Calculated properties

We ran r²SCAN on CsPbBrF2 (space group Cmcm) and found that its theoretical least direct gap with spin-orbit coupling is 3.68 eV.